[SG4] CuPN2 (I-42d), +2.25% uniaxial strain along [110]: elastic strain energy = 3.745 meV atom⁻¹, σ (uniaxial, tension positive) = 5.704 GPa
[PBEsol] gold, +3% (111) biaxial strain (remark: doubtful): elastic strain energy = 12.35 meV atom⁻¹
[LDA] Cu2BaO2 (I41/amd), +4.5% [100]/[001] shear strain: elastic strain energy = 1.612 meV atom⁻¹, τ = 0.743 GPa
[PET-MAD-S 1.6 (machine-learned potential)] Y2ScInN4 (P4mm), -1% biaxial strain in the (001) plane: elastic strain energy = 2.852 meV atom⁻¹, average in-plane stress (σxx + σyy)/2 (tensile > 0) = -3.475 GPa
[PET-OMAD-S+D3(BJ) (machine-learned potential)] Ba4SSe3 (Cmmm), +1.2% (100) biaxial strain: elastic strain energy = 2.244 meV atom⁻¹, average in-plane stress (σxx + σyy)/2 (tensile > 0) = 0.893 GPa
[PBEsol] Zn2CdS3 (I-4m2), +1.5% (001) biaxial strain: elastic strain energy = 1.913 meV atom⁻¹, average in-plane stress (σxx + σyy)/2 (tensile > 0) = 1.071 GPa
[r2SCAN+D3(BJ)] NbTe2Br2 (P-1), +1.5% biaxial strain in the (001) plane: elastic strain energy = 3.859 meV atom⁻¹, average in-plane stress (σxx + σyy)/2 (tensile > 0) = 1.367 GPa
[PBEsol] Föppl-structure dilithium peroxide, +1% (11-20) biaxial strain: elastic strain energy = 0.839 meV atom⁻¹, average in-plane stress (σxx + σyy)/2 (tensile > 0) = 1.645 GPa
[PBEsol] Bi2SiO5 (Cmc21), -3% uniaxial strain along [100]: elastic strain energy = 3.736 meV atom⁻¹, σ (uniaxial, tension positive) = -2.814 GPa
[PBEsol] HfFe4Si3 (P4/mmm), -3% biaxial (001) strain at constant perpendicular cell length: elastic strain energy = 39.52 meV atom⁻¹, average in-plane stress (σxx + σyy)/2 (tensile > 0) = -19.93 GPa
[MS0] PdNa2H6 (Fm-3m), +1% axial strain in the [001] direction: elastic strain energy = 0.278 meV atom⁻¹, σ (uniaxial, tension positive) = 0.305 GPa
[r2SCAN+D3(BJ)] zirconium monotelluride (P4/nmm), +2.4% biaxial (001) strain at constant perpendicular cell length: elastic strain energy = 19.03 meV atom⁻¹, average in-plane stress (σxx + σyy)/2 (tensile > 0) = 4.820 GPa
[HSE06] AgCu2SbTe4 (I-42m), +1.5% biaxial strain in the (110) plane, other dimensions held: elastic strain energy = 4.330 meV atom⁻¹, average in-plane stress (σxx + σyy)/2 (tensile > 0) = 1.498 GPa
[PET-MAD-S 1.6 (machine-learned potential)] 6H-carborundum, -0.5% (10-10) biaxial strain: elastic strain energy = 0.825 meV atom⁻¹, average in-plane stress (σxx + σyy)/2 (tensile > 0) = -2.569 GPa
[PET-OMat-S (machine-learned potential)] post-perovskite magnesium metagermanate (Cmcm), +2.25% strain along the [010] axis, no transverse cell relaxation: elastic strain energy = 4.579 meV atom⁻¹, σ (uniaxial, tension positive) = 6.803 GPa
[TPSS] zirconium orthogermanate (Cmmm), -2.25% (010) biaxial strain: elastic strain energy = 25.50 meV atom⁻¹, average in-plane stress (σxx + σyy)/2 (tensile > 0) = -16.28 GPa